Simulation summary

We ran HSE on the lithium nickel bromide Li2NiBr5 (space group Cm) (+1.6% biaxial strain parallel to (010), zero out-of-plane strain) and found that its computed band gap is 1.05 eV.
We ran HSE on tetragonal La2CoO4 (space group I4/mmm) (remark: doubtful: the run may have ended in a false, metastable or unconverged electronic or spin state) and found that its computed band gap is 1.99 eV.